We ran ωB97M-V//ωB97X-D3(BJ) on dissociative electron capture by gaseous RhBr(CO) to form the RhBr⁻ anion and neutral CO (remark: not checked against measurements) and found that its thermochemical threshold energy at 0 K is 0.04 eV.

When a Mo interstitial in beta-gallia [#12] is calculated with r²SCAN with HSE06 band edges (remark: a lower state may be missing; an unsure finite-size correction; such peaks were too low in GaN), the emission peak if radiative (electron capture at charge +5) is 1.87 eV.

When a substitutional Ru impurity at the Hf site in monoclinic hafnium dioxide [#14] (net spin moment: 1 μB for charge -1, 0 μB for charge -2) is calculated with DD-r²SCAN (remark: such values missed their lab check), the emission width at 0 K (electron capture at charge -1) is 0.51 eV.

We ran r²SCAN on r²SCAN+rVV10 geometries on an O atom (in C9H17N2O3Zr; bonded to H and O; accepting an H bond from O, donating an H bond to O) of the adsorbed product of the step O-Zr(C5H5)(NMe2)2* + O3 → O-Zr(C5H5)(NMe2)(NMeCH2-OOOH)* (earlier: ZrCp(NMe2)3 binds at O-H and loses NMe2 as HNMe2) on α-cristobalite SiO2(101) with 4.9 single silanols per nm² (coverage 0.61 per nm²) (remark: the product may have lower forms) and found that its Bader charge of O (ground state) is -0.61 e.